Simulation summary

r2SCAN run on RuCa2Si2 in C2/m, (010) facet, 8.5 Å slab finished: mean distance to the nearest neighbour = 2.582 Å, distance between the film's outermost nuclei = 6.797 Å, shortest distance between two atoms = 2.283 Å
r2SCAN run on Zr2Zn3 in Fdd2, (100) surface, 9.3 Å film finished: mean distance to the nearest neighbour = 2.630 Å, distance between the film's outermost nuclei = 8.429 Å, shortest distance between two atoms = 2.487 Å
r2SCAN run on Zr2HfN in R-3m, (11-20) facet, 9.6 Å slab finished: mean distance to the nearest neighbour = 2.409 Å, distance between the film's outermost nuclei = 8.043 Å, shortest distance between two atoms = 2.078 Å
r2SCAN run on Rh2BaGeP in I4mm, (100) facet, 6.0 Å slab finished: mean distance to the nearest neighbour = 2.490 Å, distance between the film's outermost nuclei = 5.452 Å, shortest distance between two atoms = 2.234 Å
PBEsol run on Ni5Pd2Fe in I4/mmm, (100) facet, 5.5 Å slab finished: mean distance to the nearest neighbour = 2.425 Å, distance between the film's outermost nuclei = 3.919 Å, shortest distance between two atoms = 2.352 Å
HSE06 run on Bi2UO6 in P-3m1, (11-20) facet, 5.8 Å slab finished: mean distance to the nearest neighbour = 2.075 Å, distance between the film's outermost nuclei = 5.462 Å, shortest distance between two atoms = 1.861 Å
r2SCAN run on ZnPd2Y3 in P-3m1, (10-10) facet, 8.5 Å slab finished: mean distance to the nearest neighbour = 2.842 Å, distance between the film's outermost nuclei = 7.165 Å, shortest distance between two atoms = 2.728 Å
PBEsol run on CoNi3 in P4/mmm, (110) surface, 5.2 Å film finished: mean distance to the nearest neighbour = 2.411 Å, distance between the film's outermost nuclei = 3.374 Å, shortest distance between two atoms = 2.410 Å
r2SCAN run on TiMnSb in P4/nmm, (001) surface, 12.1 Å film finished: mean distance to the nearest neighbour = 2.559 Å, distance between the film's outermost nuclei = 9.426 Å, shortest distance between two atoms = 2.507 Å
r2SCAN run on NiPt3W in C2/c, (110) facet, 8.4 Å slab finished: mean distance to the nearest neighbour = 2.564 Å, distance between the film's outermost nuclei = 7.857 Å, shortest distance between two atoms = 2.486 Å
PBEsol run on dilithium oxide, (311)-oriented film, thickness ~14 Å, Ag replacing the outermost Li atoms finished: mean distance to the nearest neighbour = 1.933 Å, height between the outermost atoms = 14.03 Å, distance from a replaced site to the nearest atom of the rest of the film = 2.034 Å
r2SCAN run on Hg2Zn2S3Te in P3m1, (11-20) surface, 6.1 Å film finished: mean distance to the nearest neighbour = 2.395 Å, distance between the film's outermost nuclei = 5.198 Å, shortest distance between two atoms = 2.260 Å
r2SCAN run on WRuO5 in Pmma, (100) facet, 5.8 Å slab finished: mean distance to the nearest neighbour = 1.847 Å, distance between the film's outermost nuclei = 4.565 Å, shortest distance between two atoms = 1.750 Å
r2SCAN run on In4Rh5Nb in P4/mmm, (101) facet, 11.9 Å slab finished: mean distance to the nearest neighbour = 2.683 Å, distance between the film's outermost nuclei = 11.68 Å, shortest distance between two atoms = 2.489 Å
PBEsol run on germanium(IV) oxide, (001)-oriented film, thickness ~10 Å, S replacing the outermost O atoms finished: mean distance to the nearest neighbour = 1.912 Å, height between the outermost atoms = 11.97 Å, distance from a replaced site to the nearest atom of the rest of the film = 2.174 Å
HSE06 run on AlInSc2N4 in P4mm, (110) facet, 11.1 Å slab finished: mean distance to the nearest neighbour = 2.106 Å, distance between the film's outermost nuclei = 9.142 Å, shortest distance between two atoms = 1.992 Å
HSE06 run on ZnMgSe2 in Pmn21, (100) facet, 10.2 Å slab finished: mean distance to the nearest neighbour = 2.458 Å, distance between the film's outermost nuclei = 8.593 Å, shortest distance between two atoms = 2.385 Å
PBEsol run on FePdOTe in P4/nmm, (101) facet, 7.0 Å slab finished: mean distance to the nearest neighbour = 2.259 Å, distance between the film's outermost nuclei = 6.256 Å, shortest distance between two atoms = 1.865 Å
PBEsol run on Fe7Mn in Cmmm, (010) facet, 3.9 Å slab (remark: doubtful) finished: mean distance to the nearest neighbour = 2.355 Å, distance between the film's outermost nuclei = 2.002 Å, shortest distance between two atoms = 2.132 Å
r²SCAN+rVV10 run on CoTeI in P21/m, ultrathin sheet, 2L finished: mean distance to the nearest neighbour = 2.554 Å, height between the outermost atoms = 9.371 Å, mean spacing of the layers = 6.356 Å
r2SCAN run on CuIr2Ta in I4/mmm, (100) facet, 4.0 Å slab finished: mean distance to the nearest neighbour = 2.609 Å, distance between the film's outermost nuclei = 2.230 Å, shortest distance between two atoms = 2.588 Å
r2SCAN run on FeCo3Pd2 in P-3m1, (10-10) surface, 4.5 Å film finished: mean distance to the nearest neighbour = 2.390 Å, distance between the film's outermost nuclei = 3.424 Å, shortest distance between two atoms = 2.309 Å
r2SCAN run on PdCo2La6 in P-31m, (11-20) facet, 3.5 Å slab finished: mean distance to the nearest neighbour = 2.523 Å, distance between the film's outermost nuclei = 1.362 Å, shortest distance between two atoms = 2.392 Å
HSE06 run on Na3LaCl6 in R-3, (11-20) surface, 7.0 Å film finished: mean distance to the nearest neighbour = 2.714 Å, distance between the film's outermost nuclei = 5.157 Å, shortest distance between two atoms = 2.672 Å
r2SCAN run on Sc5CoAg4 in P4/mmm, (110) surface, 9.2 Å film finished: mean distance to the nearest neighbour = 2.781 Å, distance between the film's outermost nuclei = 7.437 Å, shortest distance between two atoms = 2.545 Å
PBEsol run on Ag2RhSr4, (110)-oriented film, ca. 13 Å thick, in the ordered crystal's own setting, outermost Sr sites occupied by Na finished: mean distance to the nearest neighbour = 2.871 Å, height between the outermost atoms = 11.64 Å, distance from a replaced site to the nearest atom of the rest of the film = 2.984 Å
r2SCAN run on RuNiCaGe2 in I-4m2, (100) facet, 4.0 Å slab finished: mean distance to the nearest neighbour = 2.440 Å, distance between the film's outermost nuclei = 2.591 Å, shortest distance between two atoms = 2.293 Å
r2SCAN run on CoNi2Al4 in R-3m, (0001) surface, 6.5 Å film finished: mean distance to the nearest neighbour = 2.416 Å, distance between the film's outermost nuclei = 4.856 Å, shortest distance between two atoms = 2.406 Å
r2SCAN run on BiPbK in P63mc, (10-10) facet, 4.0 Å slab finished: mean distance to the nearest neighbour = 3.159 Å, distance between the film's outermost nuclei = 4.282 Å, shortest distance between two atoms = 2.981 Å
PBEsol run on CoMo2B2, (100)-oriented film, thickness ~11 Å, Ni replacing the outermost Co atoms finished: mean distance to the nearest neighbour = 2.051 Å, height between the outermost atoms = 9.403 Å, distance from a replaced site to the nearest atom of the rest of the film = 2.019 Å
PBEsol run on Ir8Mo, (100)-oriented film, slab thickness ca. 8 Å, Miller indices {110} in the underlying cubic lattice, Pt substitution at the outermost Ir positions finished: mean distance to the nearest neighbour = 2.647 Å, height between the outermost atoms = 6.708 Å, distance from a replaced site to the nearest atom of the rest of the film = 2.628 Å
PBEsol run on Cu2LaMg, (10-10)-oriented film, thickness ~8 Å, Co replacing the outermost Cu atoms finished: mean distance to the nearest neighbour = 2.472 Å, height between the outermost atoms = 6.535 Å, distance from a replaced site to the nearest atom of the rest of the film = 2.445 Å